First-principles data

We ran DFT-r2SCAN on MnYB (space group P4/nmm) and found that its K0 is 78 GPa.

We ran r²SCAN+U on MgV2As2O8F2 (space group P1) and found that its K0 is 79 GPa.

We ran DFT-r2SCAN on Zr2Zn3Al (space group R-3m) and found that its K0 is 116 GPa.

When Y2PbTe (space group I41/amd) is calculated with r²SCAN+rVV10, the K0 is 60 GPa.

We ran r²SCAN+rVV10 on Ti4GaC2 (space group P63/mmc) and found that its K0 is 154 GPa.

We ran r²SCAN+rVV10 on ScNi2In2 (space group P-3m1) and found that its K0 is 112 GPa.

When Sr3B2O6 (space group Pnnm) is calculated with DFT-r2SCAN, the K0 is 85 GPa.

We ran DFT-r2SCAN on orthorhombic PbBaO3 and found that its K0 is 117 GPa.

When orthorhombic Cu2BaSe2 is calculated with DFT-r2SCAN, the K0 is 63 GPa.

We ran DFT-r2SCAN on CuRh4Sc3 (space group P4/mmm) and found that its K0 is 158 GPa.

When Ni9TaSb2 (space group P4/mmm) is calculated with DFT-r2SCAN, the K0 is 198 GPa.

We ran DFT-r2SCAN on GaZn2Ti3 (space group Cmmm) and found that its K0 is 118 GPa.

We ran r²SCAN+U on Sr2LaFe2O7 (space group I4/mmm) and found that its K0 is 151 GPa.

When Ti3InN2 (space group P6_3/mmc) is calculated with DFT-r2SCAN, the K0 is 179 GPa.

When Mn5C2 (space group C2/c) is calculated with DFT-r2SCAN, the K0 is 139 GPa.

When Mg6SiO8 (space group Fm-3m) is calculated with DFT-r2SCAN, the K0 is 159 GPa.

We ran r²SCAN+rVV10 on PbSnS2 (space group P21/m) and found that its K0 is 35 GPa.

We ran DFT-r2SCAN on NaSCN (space group Pnma) and found that its K0 is 17 GPa.

When AlIrLa4 (space group F-43m) is calculated with DFT-r2SCAN, the K0 is 52 GPa.

When Pt2GaSb (space group Pmn21) is calculated with r²SCAN+rVV10, the K0 is 151 GPa.

When Sc4GeS2 (space group I4/mmm) is calculated with DFT-r2SCAN, the K0 is 82 GPa.

We ran DFT-PBEsol on Be2MgTe3 (space group Imm2) and found that its K0 is 51 GPa.

We ran DFT-r2SCAN on BaAl2O(BO3)2 (space group R32) and found that its K0 is 96 GPa.

When Nb9Mo7 (space group P4/mmm) is calculated with DFT-r2SCAN, the K0 is 217 GPa.

We ran DFT-r2SCAN on Fe3ZrGe2 (space group P6_3/mmc) and found that its K0 is 134 GPa.

When Zr5CaBa4O15 (space group P4/mmm) is calculated with DFT-r2SCAN, the K0 is 164 GPa.

We ran DFT-r2SCAN on Zn2Ca4N (space group I4_1/amd) and found that its K0 is 43 GPa.

When BeCaO2 (space group P2_12_12_1) is calculated with DFT-r2SCAN, the K0 is 148 GPa.

We ran DFT-r2SCAN on Al2CaGe2O8 (space group P-3) and found that its K0 is 100 GPa.

When In2BaSb4 (space group Pnma) is calculated with r²SCAN+rVV10, the K0 is 38 GPa.

When γ-TaON is calculated with DFT-r2SCAN, the K0 is 240 GPa.

We ran DFT-r2SCAN on Ti4TaN5 (space group I4/m) and found that its K0 is 307 GPa.